Calculated properties

- diamond cubic Si (space group Fd3̄m, no. 227), carbon-zinc pair (C_Si–Zn_Si), charge -1, spin 1/2, about Cs symmetry, nucleus: Si with 4 Si at 2.36 to 2.37 Å, 3.88 Å from the atom with the most spin, mean of 2 alike: PBEsol on HSE06 geometries Voronoi spin population of the atom 0.015 electrons